Compound & Space group & Case & Functional & Average bond length from Pd to its 12 closest atoms [Å] \\
\hline
Ta5VPdAu & Pmm2 & 1 + 1 superlattice & r2SCAN & 2.873 \\